Calculated properties

| Formula | Space group | Method | Magnetocrystalline anisotropy K [MJ/m³] | E_MAE [meV per magnetic atom] | μ₀H_a [T] | Magnetic hardness parameter κ | Upper limit of the energy product [kJ/m³] | Spin-only saturation magnetization μ₀M_s [T] | measured |
|---|---|---|---|---|---|---|---|---|---|
| NiFe | Cm | r2SCAN with spin–orbit coupling | 0.50 | 0.035 | 0.68 | 0.43 | 636 | 1.86 | NiFe (L1_0, P4/mmm): magnetic anisotropy constant 1.3 MJ/m³ (298 K); NiFe (fcc, Fm-3m): saturation magnetisation 1.6 T |